First-principles data

Compound & Space group & Theory & Refractive index in the long-wavelength limit & Clamped-ion dielectric permittivity ε(∞) & Real refractive index (589 nm) & Optical anisotropy Δn in the long-wavelength limit & Optical birefringence at 589 nm & Optical absorption edge at 1 μm⁻¹ (direct transitions only) [eV] \\
\hline
CsKHgF6 & P3m1 & r2SCAN shifted to the HSE06 gap & 1.79 & 3.22 & 1.93 & 0.106 & 0.179 & 2.57 \\